indium gallium oxide (amorphous, 1 In per 1 Ga), O atom (bonded to 2 In and 1 Ga at 1.91 to 2.12 Å), defect-free, quenched sample 2 / HSE06 on r2SCAN geometries (remark: such values missed their lab check; a learned potential made the glass) / ¹⁷O quadrupole coupling C_Q (eQV_zz/h): 6.22 MHz
amorphous InGaZnO4 (cooled at 270 K/ps), O atom (bonded to 1 In and 2 Ga; 2.93 Å from the defect) at interstitial H (charge -1; as H on metal; nearest metals Ga at 1.6 Å, Ga at 2.2 Å, In at 2.2 Å, Ga at 2.8 Å and Zn at 3.0 Å) / LAK on r2SCAN geometries (remark: such values missed their lab check; a learned potential made the glass; usually not the lowest form at this charge) / ¹⁷O quadrupole coupling C_Q (eQV_zz/h): 4.77 MHz
amorphous oxide with a metal composition of In:Ga:Zn = 2:1:1, O atom (bonded to 2 In and 1 Ga; 2.93 Å from the defect) at interstitial H (charge -1; as H on metal; nearest metals Ga at 1.7 Å, Ga at 1.7 Å, Ga at 2.8 Å, Ga at 3.1 Å and Zn at 3.3 Å) / DFT-r2SCAN (remark: such values missed their lab check; a learned potential made the glass; usually not the lowest form at this charge) / ¹⁷O quadrupole coupling C_Q (eQV_zz/h): 5.46 MHz / EFG asymmetry parameter η: 0.40
indium gallium oxide (amorphous, 2 In per 1 Ga), O atom (bonded to 3 In at 2.05 to 2.14 Å), defect-free, quenched sample 2 / r2SCAN with semicore states (remark: such values missed their lab check; a learned potential made the glass) / ¹⁷O quadrupole coupling C_Q (eQV_zz/h): 2.32 MHz